orthorhombic BaTiO<sub>3</sub> (C222<sub>1</sub>, #20), conduction-band electrons / r2SCAN with spin–orbit coupling / Seebeck coefficient α for a doping density of 1e+18/cm³ at 900 K -672 μV K⁻¹ / Seebeck coefficient α for a doping density of 1e+19/cm³ at 900 K -474 μV K⁻¹ / Seebeck coefficient α for a doping density of 1e+20/cm³ at 900 K -287 μV K⁻¹ / Seebeck coefficient α for a doping density of 1e+21/cm³ at 900 K -158 μV K⁻¹
orthorhombic ReP<sub>3</sub> (Pnma, #62), p-type carriers / HSE06 with spin–orbit coupling / Seebeck coefficient α for a doping density of 1e+18/cm³ at 300 K 367 μV K⁻¹ / Seebeck coefficient α for a doping density of 1e+19/cm³ at 300 K 188 μV K⁻¹ / Seebeck coefficient α for a doping density of 1e+20/cm³ at 300 K 89 μV K⁻¹ / Seebeck coefficient α for a doping density of 1e+21/cm³ at 300 K 37 μV K⁻¹